## Sr₃AsP [Pnma], temperature: 300
r²SCAN results
lattice thermal conductivity along c at 300 K by the Boltzmann equation in r2SCAN: 1.12 W/(m K)

## Ti₂NbSn [Cmcm], wavelength: 633, thickness: 10
GGA-PBEsol results
least plasma energy over polarisations: 2.79 eV
ratio of the second-greatest to the greatest of the three principal plasma energies: 0.91
reflectance at 633 nm: 55 %
plasmonic quality −ε1/ε2 at 633 nm: 0.00
lightness L*: 78
redness a*: 0.00

## ScInTe₃ [Cmc2₁], start: r²SCAN
G0W0 from r2SCAN results
least direct gap by G0W0 from r2SCAN: 1.57 eV
excess of the least direct gap over the band gap by G0W0 from r2SCAN: 0.09 eV

## Fe₂Al₂Sb₂O₉ [Pbam], temperature: 300, mass of: Sb, mass: 209.0
Boltzmann equation in r2SCAN+U, with Sb's mass set to 209 results
remark: without scattering by spins
mean lattice thermal conductivity at 300 K by the Boltzmann equation in r2SCAN+U, with one element's mass changed: 9.31 W/(m K)
lattice thermal conductivity in its best direction at 300 K by the Boltzmann equation in r2SCAN+U, with one element's mass changed: 11.22 W/(m K)
lattice thermal conductivity in its worst direction at 300 K by the Boltzmann equation in r2SCAN+U, with one element's mass changed: 8.03 W/(m K)
ratio of the best direction's lattice thermal conductivity to the worst's at 300 K by the Boltzmann equation in r2SCAN+U, with one element's mass changed: 1.40
mean lattice thermal conductivity with one isotope of each element at 300 K by the Boltzmann equation in r2SCAN+U, with one element's mass changed: 9.39 W/(m K)
lattice thermal conductivity along a at 300 K by the Boltzmann equation in r2SCAN+U, with one element's mass changed: 8.03 W/(m K)

## Pr2Rh2Cu [Cmce], (130) surface
r²SCAN results
surface energy: 1.25 J/m²

## Ba₄Hf₃TiO₁₂ [P4/mmm], (201) facet
r²SCAN results
remark: may be polar
surface energy: 1.41 J/m²

## Zr2TiC3 [P-3m1]
r²SCAN results
phonon-limited resistivity at 300 K along the best direction: 16.32 μΩ cm

## AuGa [Pnma]
the Boltzmann equation for a metal (on r2SCAN's electron-phonon coupling, with PBEsol's spin-orbit correction) results
mean free path of electrons at 300 K in r2SCAN, with any correction for spin-orbit coupling: 9.1 nm
phonon-limited resistivity at 300 K in r2SCAN, with any correction for spin-orbit coupling: 16.20 μΩ cm
resistivity at 300 K of a square wire 8 nm wide in r2SCAN, with any correction for spin-orbit coupling: 20.3 μΩ cm
Drude lifetime of the electrons at 300 K: 8.08 fs
ratio of the highest to the lowest resistivity by direction in r2SCAN, with any correction for spin-orbit coupling: 1.82
phonon-limited resistivity at 300 K along the best direction in r2SCAN, with any correction for spin-orbit coupling: 12.50 μΩ cm

## Ti₃SnO₈ [P2]
derived from HSE06, and from the Bethe-Salpeter equation (on r2SCAN's bands, from G0W0's gap), with any spin-orbit correction results
photon energy of the first bright exciton, with its try's spin-orbit shift: 3.90 eV

## NaErTe2 [R-3m]
Meep, on r2SCAN+rVV10 with the gap of HSE06 results
wire-grid extinction ratio at 193 nm: 26.8 dB
wire-grid transmittance at 193 nm: 29 %

## Al₂BiP [I4̄2d]
r²SCAN results
density: 4.77 g/cm³
energy above competing phases: 59 meV/atom
cohesive energy: 3.53 eV/atom

## Sc₆Ru₅Ag [Immm]
r²SCAN results
volume: 16.7 Å³ per atom

## HfGa2-type TiAl₂
isotropic Eliashberg theory in r2SCAN results
superconducting temperature by isotropic Eliashberg theory: 0.0 K

## PdZn₂ [Cmm2]
r²SCAN results
ratio of the second-greatest to the greatest of the three principal plasma energies: 0.86
share of sunlight that a flat surface absorbs: 30 %
transmittance of daylight through a film 10 nm thick: 34 %
plasmonic quality −ε1/ε2 at 532 nm: 0.77
reflectance at 532 nm: 62 %
contrast of the reflectance between polarisations at 532 nm: 4 points

## Cu2CdSiTe2Se2 [Fmm2]
HSE results
computed band gap: 1.16 eV

## kesterite Ag₂ZnSnTe₄
AMSET without the carriers' screening of phonons (r2SCAN's bands fitted to HSE06's, with spin-orbit coupling) results
Seebeck coefficient with 10¹⁹ holes per cm³ at 600 K by AMSET: 349 μV/K
rate at which polar phonons scatter holes in the pure crystal at 600 K: 47.7 per ps

## Ti₃SnN₂ [P6₃/mmc], (101̄2) facet
r²SCAN results
work function: 3.50 eV

## Sc₂Zr₃N₄ [P3̄m1]
Meep, on r2SCAN results
wire-grid extinction ratio at 365 nm: 14.5 dB
wire-grid transmittance at 365 nm: 70 %

## Mg₅SeS₄ [I4/mmm]
Boltzmann equation in the hybrid HSE06 results
share of the lattice thermal conductivity that is tunnelling between modes at 300 K by the Boltzmann equation in HSE06: 6.75 %
ratio of the best direction's lattice thermal conductivity to the worst's at 300 K by the Boltzmann equation in HSE06: 1.46
lattice thermal conductivity in its worst direction at 300 K by the Boltzmann equation in HSE06: 5.33 W/(m K)
mean width of the phonons, as a share of their frequency, at 300 K by the Boltzmann equation in HSE06: 2.44 %
mean lattice thermal conductivity at 300 K by the Boltzmann equation in HSE06: 6.98 W/(m K)
mean lattice thermal conductivity in HSE06 at 300 K in grains of 20 nm: 3.11 W/(m K)

## NiTeO₄ [P2₁/c]
r²SCAN results
remark: without scattering by spins
lattice thermal conductivity along a at 300 K by the Boltzmann equation in r2SCAN: 15.62 W/(m K)
lattice thermal conductivity along b at 300 K by the Boltzmann equation in r2SCAN: 16.25 W/(m K)
lattice thermal conductivity along c at 300 K by the Boltzmann equation in r2SCAN: 23.47 W/(m K)
mean lattice thermal conductivity with one isotope of each element at 300 K by the Boltzmann equation in r2SCAN: 19.53 W/(m K)
lattice thermal conductivity in its best direction at 300 K by the Boltzmann equation in r2SCAN: 25.25 W/(m K)

## Li₄Ni₃Ti₃Sb₂O₁₆ [C2/m]
r2SCAN+U results
largest atomic moment: 1.69 μB
magnetisation: 0.00 T
lead of parallel spins over the best other order: -4 meV per magnetic atom

## DyFe₄Be [P6/mmm]
r²SCAN results
density: 7.87 g/cm³
energy above competing phases: 47 meV/atom
states at Fermi level: 0.61 per eV per atom

## Cd₃ZnS₄ [I4̄2m]
r²SCAN results
density: 4.64 g/cm³
energy above competing phases: 9 meV/atom
cohesive energy: 2.91 eV/atom

## La3Cr2N6 [I4/mmm]
r²SCAN results
ratio of the second-greatest to the greatest of the three principal plasma energies: 1
share of sunlight that a flat surface absorbs: 60 %
transmittance of daylight through a film 200 nm thick: 0.00 %
plasmonic quality −ε1/ε2 at 555 nm: 0.00
reflectance at 555 nm: 30 %
contrast of the reflectance between polarisations at 555 nm: 1 points

## Er₇Ni₂Te₂ [Imm2]
r2SCAN+rVV10 results
formation energy: -0.77 eV per atom

## elpasolite K₂NaCrF₆, (100) facet
r2SCAN+U results
surface energy: 0.54 J/m²

## B2 ScIr [Pm3̄m]
r²SCAN results
resistivity at 300 K: 3.1 μΩ cm

## Ga₂Se₅ [C2/m]
DD-r2SCANH with spin-orbit coupling results
computed band gap: 1.99 eV

## RbCu₃Se₂ [P3̄m1]
derived from AMSET without the carriers' screening of phonons (r2SCAN's bands fitted to HSE06's, with spin-orbit coupling), and from the phonons' Boltzmann equation (r2SCAN) results
peak figure of merit with electrons at 600 K for the lattice scaled from 300 K: 0.515

## SnSi₂O₆ [C2/c]
HSE results
computed least direct gap: 5.31 eV

## NbTe₄Br [C2/c]
HSE results
volume: 33.0 Å³ per atom

## FePS [P2₁/c], (100) facet, treated as non-magnetic
r²SCAN results
surface energy: 1.13 J/m²